| Formula | Symmetry | Case | experiment | Theory | Remark | Result |
|---|---|---|---|---|---|---|
| Al₂Cu₂Ni | Cm, No. 8 | - | - | HISS | - | computed band gap E_g 0.00 eV |
| Hf₂Pt₃ | I4/mmm, No. 139 | (001) surface, 14.6 Å film | - | N12 | doubtful | average DOS within approximately ±0.2 eV of the Fermi level 0.832 states/eV per atom |
| NaLiZnSe2 | C2/m | (110) surface, 7.6 Å film | - | GGA-PBEsol | - | computed band gap E_g 2.23 eV |
| β-B₃Si | - | Fe substitutional on Si (site 1 of 2), 1 in 8 | - | MACE-MPA-0 (machine-learned potential) | - | substitutional energy 1.26 eV |
| Bi₂F₁₂Zn | P1̄, No. 2 | two-dimensional (2D) nanosheet, 1 layer | - | SevenNet-0+D3(BJ) (machine-learned potential) | - | cleaving energy 0.03 J m-2 |
| CaFeSn₃ | I4mm, No. 107 | - | - | r²SCAN | - | average DOS within approximately ±0.4 eV of the Fermi level 0.553 states/eV per atom; electron spin polarization in an energy window around E_F -37.12 %; highest spin magnetic moment among all atomic sites 2.238 μB |
| zirconium silicon telluride (ZrSiTe) | P4/nmm, No. 129 | - | a = 3.697 Å (tetragonal), density = 6.309 g/cm³ (tetragonal, X-ray density from lattice parameters) | r²SCAN+D3(BJ) | - | lattice parameter along the a axis 3.664 Å; c 9.985 Å; density 6.118 g/cm3; mean nearest-neighbor separation 2.775 Å; mean interlayer spacing ⟨d⟩ 9.986 Å |
| sodium monophosphide (NaP) | - | (001)-oriented film, about 10 Å thick, with Cs for the outermost Na | - | HSEsol | - | computed band gap E_g 0.78 eV |